First-principles data

At the RPBE//r2SCAN+rVV10 level, the reaction 1/2 H2(g) → H(surface) on H-saturated Si(111) (one H bonded to each top Si atom) after 3.5 H per nm² has been adsorbed (in-plane supercell area: 1.15 nm2) (remark: r2SCAN+rVV10 missed its lab check on metals; a rebuilt layer, which a real surface needn't reach) shows an integral reaction energy at this coverage, averaged from zero coverage of 0.25 eV and a mean energy change of the reaction on going from 1.7 nm⁻² to this coverage of 0.16 eV. At the RPBE//r2SCAN+rVV10 level, the reaction H(g) → H(surface) on H-saturated Ge(111) (one H bonded to each top Ge atom) after 6.4 H per nm² has been adsorbed (in-plane supercell area: 1.25 nm2) (remark: r2SCAN+rVV10 missed its lab check on metals; a rebuilt layer, which a real surface needn't reach) shows an integral reaction energy at this coverage, averaged from zero coverage of -2.03 eV.